Q: What does HSE06 on r2SCAN geometries give for an O atom (bonded to 4 Zn; 2.56 Å from the defect) at an O vacancy holding two H (charge 0; as two H on metals; the missing O was bonded to 1 Ga and 3 Zn; nearest metals Ga at 1.6 Å, Zn at 2.1 Å, Zn at 2.2 Å, Zn at 3.0 Å and Zn at 3.5 Å) in amorphous Ga-Zn oxide (Ga:Zn = 1:5) (remark: such values missed their lab check; a learned potential made the glass; includes a lasting rearrangement of the glass)?
A: The oxygen-17 quadrupolar coupling C_Q is -2.27 MHz.

Q: What does TASK give for O interstitial defect in the vicinity of the orthorhombic Hf₀.₅Zr₀.₅O₂(100)/a-SiO₂ interface (0.4 Å into the orthorhombic Hf0.5Zr0.5O2 from interface 1, bonded to 1 Hf + 2 O at charge +2, bonded to 1 Hf + 1 Si + 1 Zr at charge -2) (remark: one site in one model; its depth differs with its charge; the same calculation in HSE06 missed its lab check)?
A: The (+2/+1) charge transition level above the VBM of orthorhombic Hf₀.₅Zr₀.₅O₂ is 0.13 eV.

Task: estimate the r²SCAN result for a Zn atom (bonded to 4 O at 1.86 to 2.12 Å) in amorphous 1:1:4 indium-gallium-zinc oxide (defect-free, quenched sample 6) (remark: such values missed their lab check; a learned potential made the glass).
Answer: zinc-67 quadrupolar coupling C_Q -27.4 MHz and quadrupole asymmetry parameter η 0.43

Q: What does r2SCAN+rVV10 give for the reaction OH* + NH3 → NH2* + H2O (surface group's replacement) on La₂O₃ (0001) (hexagonal, hydroxylated, 10.0 OH/nm²) (1.20 nm² cell) (remark: not checked against measurements; a higher saddle may lie on the way; a lower path may exist; the product isn't quite the equation's; the saddle covers only a later part of the step)?
A: The activation barrier from the adsorbed state is 1.37 eV and the saddle-point energy relative to the separated reactants is 0.76 eV.

Q: What does optB88-vdW//rev-vdW-DF2 give for c-CH₂CH₂CH₂CH₂CH₂CH₂/Ir(100) (remark: the same calculation in rev-vdW-DF2 missed its lab check)?
A: The energy of adsorption (negative = exothermic) is -0.81 eV and the formation energy ΔEf with respect to gaseous CH₄ and H₂ is 3.01 eV.

Q: What does HSE06 (partly with r2SCAN force constants) + T-matrix give for the nitrogen monovacancy (V_N) in GaN (charge +3) (remark: not checked against measurements; the defect's scattering is probably a little low; a charged defect's resonance can depend on the cell's size; a lower structure may have been missed; this charge state may not be the stable one)?
A: The lowest-lying phonon scattering resonance frequency, phase-shift derived, sharp or broad is 3.4 THz.

Task: estimate the DD-PBE0 on HSE06 geometries result for a defect pair of an O vacancy and a substitutional Ca impurity at the Zr site in monoclinic ZrO₂ [P2₁/c] (charge -1, spin 1/2, on the O site with 3 Zr at a mean 2.09 Å, about C1 symmetry, nucleus: Zr with 6 O at 2.04 to 2.26 Å, with the most spin) (remark: not checked against measurements).
Answer: quadrupole interaction constant eQV_zz/h for zirconium-91 -48.3 MHz

Task: estimate the r2SCAN with half a core hole result for an O atom (neighbours Ga at 1.88 Å (which has 4 O), Ga at 1.96 Å (4 O), Zn at 2.15 Å (3 O), In at 2.16 Å (5 O); 2.33 Å from the defect) at an O vacancy (charge 0; the missing O was bonded to 2 In, 1 Ga and 1 Zn; nearest metals Zn at 1.7 Å, Ga at 2.0 Å, In at 2.4 Å, In at 2.6 Å and Ga at 3.2 Å) in amorphous 4:1:1 indium-gallium-zinc oxide (1 eV broadening, energy scale calibrated to ZnO's measured peak) (remark: not checked against measurements; a learned potential made the glass).
Answer: σ_peak (O K-edge absorption, 1st of 2 peaks) 1.20 Mb and O K-edge XANES peak height (absolute cross section, 2nd of 2 peaks) 1.31 Mb